DFT results

r²SCAN+U gives SrFe2(PO4)2 in P21/c a net spin moment of 0.00 μB/atom.

r2SCAN gives a (010)-oriented triclinic Mg₆Ni surface in P-1 (nonmagnetic calculation) a specific surface energy of 0.78 J m⁻².

r2SCAN gives tetragonal CuPdS₂ in P4₂/mmc a bulk modulus B0 of 95 GPa.

r2SCAN gives a dilute Ta solute in Nb2C in Pnma an enthalpy of dissolution per Ta atom of -0.48 eV, a solution energy of Ta at the solubility limit of -0.03 eV and a misfit volume of Ta of -0.4 Å³.